Simulation summary

Y5Bi4Se (110) surface [I4/m], 20.6 Å thick film / r2SCAN+SOC / vacuum work function 3.6 eV
TiTa3Mo4 [P4/mmm], V_Ta (q = 0) (site 2 of 3), relative to the pure elements, supercell of 32 atoms / PBEsol / formation energy E_f 4.5 eV
Cr4Ni [Fmmm] / CHGNet 0.3.0 (machine-learned potential) / volume 11 Å3/atom
Ta5Mo4 [I4/mmm], (110) surface, 20.4 Å film / r2SCAN+SOC / DOS near EF (about ±0.2 eV) 0.724 states/eV per atom
Mg2Y3Sc [P4/mmm] / LDA / DOS near EF (about ±0.2 eV) 1.555 states/eV per atom
Ba6Zn6Ge3Sn2Si [P-62m] / BLYP (remark: doubtful: it includes the strain energy of another functional's geometry) / E_mix (ref. Ba2Zn2GeSn and Ba2Zn2GeSi, both P-6m2) -3.833 meV/atom
Ge11Si [C2], In_Si, 1-in-4 replacement / SevenNet-l3i5 (machine-learned potential) / energy of substitution 0.5 eV
WMoSSe3 [Pmm2], neutral Mo-on-Se antisite (site 2 of 3), 48-atom cell, from the pure elements / optB88-vdW (remark: doubtful: it includes the strain energy of another functional's geometry) / formation energy E_f 4.6 eV
Cd3S2Se (10-10) surface [P63mc], 7.3 Å thick film / HSE12s / computed direct band gap 2.383 eV
Mg4La2PdAu [Amm2], Ni substituting for Au, 1 in 4 / HSE06 / DOS near EF (about ±0.4 eV) 0.478 states/eV per atom
TaRhCu4 [F-43m] / r2SCAN / volume 13 Å3/atom
Ba3Pd2Cu2 [C2/m], (010) surface, 8.7 Å film / HSE06 / DOS near EF (about ±0.2 eV) 0.500 states/eV per atom
TaSi2 [P3112], Re_Si, 1-in-18 replacement / SevenNet-l3i5 (machine-learned potential) / energy of substitution 1.3 eV
AgCu4AuSn2 [Amm2], neutral Sn-on-Cu antisite (site 1 of 2), 32-atom cell / PBEsol / DOS near EF (about ±0.4 eV) 0.270 states/eV per atom
Hf2ZrC2N (10-10) surface [P-3m1], 5.6 Å thick film / HSE06 / computed bandgap 0.0 eV
Ta5Co (010) surface [Cmmm], 6.6 Å thick film / r2SCAN+rVV10 / DOS near EF (about ±0.2 eV) 1.014 states/eV per atom